B on Ga's site next to Fe on Ga's site in wurtzite GaN [P63mc] (charge -1, spin 2, about C1 symmetry, nucleus: Ga with 4 N at 1.91 to 1.97 Å, 3.19 Å from the atom with the most spin) was studied in r2SCAN on HSE06 geometries (remark: the isotropic part lacks core polarization; in a test radical the isotropic part was over 25% off the all-electron value), where its A_iso(⁶⁹Ga) equals 9.04 MHz and its ⁶⁹Ga anisotropic hyperfine parameter b (A∥ = a + 2b) equals 0.56 MHz.
The beryllium–beryllium complex (Be_Ga–Be_Ga) in beta-Ga₂O₃ (charge -1, spin 1/2, on the Ga site with 4 O at a mean 1.84 Å and the Ga site with 4 O at a mean 1.84 Å, about Cs symmetry, nucleus: Ga with 6 O at 1.92 to 2.12 Å, 2.12 Å from the atom with the most spin) was studied in HSE06 (remark: the isotropic part lacks core polarization), where its A_iso(⁶⁹Ga) equals -46.1 MHz and its ⁶⁹Ga anisotropic hyperfine parameter b (A∥ = a + 2b) equals -0.99 MHz.